[r²SCANh] triclinic Sr16Ca7AlNbW7O48 [#1]: crystallographic density D_x = 5.92 g/cm3, energy above the convex hull of competing phases = 23 meV per atom
[r²SCAN+rVV10] rhombohedral Sc3AlO6 [#148]: shear elastic modulus = 95 GPa, E = 247 GPa